Computed values

crystal & system & functional & remark & result \\
\hline
product complex of the gas-phase ligand exchange Ru(acac)2(CO)2 + AlCl3 → Ru(acac)Cl(CO)2 + Al(acac)Cl2 & singlet; acac: acetylacetonate & PW6B95-D3(BJ)//ωB97X-D3(BJ) & not checked against measurements & enthalpy change from the free reactants at 298 K -213.2 kJ/mol \\
gas-phase bond fission of BH$_{2}$(NiPr$_{2}$) yielding BH(NiPr$_{2}$) + H & - & PBE0-D3(BJ)//ωB97X-D3(BJ) & not checked against measurements & ΔE$_{diss}$(0 K) 4.31 eV \\